Computed values

With transition-state theory on rev-vdW-DF2//r2SCAN+rVV10 (no better than guessing on published processes), we obtain for the initial uptake of MoCl5 after the inhibitor acetylacetone (enol) (100 Pa; a layer with a one-molecule gap in each cell wherever it stays) on bare Mo(110) versus AlN(0001), with NH2 on three in four of the top Al atoms and NH3 on the rest (precursor gas at 10 Pa) (remark: this method missed its lab check on sticking probabilities; first steps on ideal surfaces, not a film's selectivity; the limits are for a further step that takes 1 s or no time; this approach missed its lab check on selectivity; uptake on AlN may be too low; uptake on Mo(110) may be too high) a lower bound on the uptake rate on Mo(110) relative to that on AlN at 550 °C, as log10 of 1.6 and an upper bound on log10 of the uptake-rate ratio, Mo(110) to AlN, at 550 °C of 4.7.